DFT results

| Crystal | Space group | Method | Result |
|---|---|---|---|
| Mn₂ZrS₄ | P4₁22 | DFT-HSE06 | calculated least direct gap 1.48 eV |
| CsK₄CuAs₂ | P6₃/mmc | r2SCAN+rVV10 | elastic constant (C11) 34.0 GPa; elastic constant (C12) 15.0 GPa; elastic constant (C13) 5.0 GPa; elastic constant (C33) 50.0 GPa; elastic constant (C44) 3.4 GPa |